| formula | symmetry | system | theory | remark | interaction energy of the pair (negative for attraction) [eV] |
|---|---|---|---|---|---|
| triclinic Y25Sb5Se18Cl2 | P1, no. 1 | far pair | HSE06 | doubtful: it includes the strain energy of another functional's geometry | -0.256 |